Computed values

We ran TASK on Si_DB (three Si neighbors) in the vicinity of the interface between N-containing SiO2 and Si(001) (z = 1.4 Å into Si, with z = 0 at interface 1) (remark: one site in one model; shallow levels aren't counted) and found that its stable charge with the Fermi level at the VBM of Si is 0.00 e and its stable charge with the Fermi level at the CBM of Si is -1 e.